First-principles data

When SrNiSi₂ [R3m] is calculated with GGA-PBEsol, the K0 is 85 GPa.
We ran GGA-PBEsol on InGa₂As₂Sb [Cm] and found that its K0 is 58 GPa.
We ran PET-OMat-S (machine-learned potential) on ScHfRuIr [Imm2] and found that its K0 is 180 GPa.
We ran GGA-PBEsol on germylrubidium [P2₁/m] and found that its K0 is 12 GPa.
We ran MACE-MPA-0 (machine-learned potential) on ordered BaAu₂Si₀.₅Ge₀.₅S₂Se₂ [P2] and found that its K0 is 16 GPa.
When TiNb₄ [C2/m] is calculated with GGA-PBEsol, the K0 is 169 GPa.
We ran MACE-MPA-0 (machine-learned potential) on ScNiPt₄ [Cmmm] and found that its K0 is 181 GPa.
When Pd₂AuZn [P4/mmm] is calculated with r²SCAN, the K0 is 162 GPa.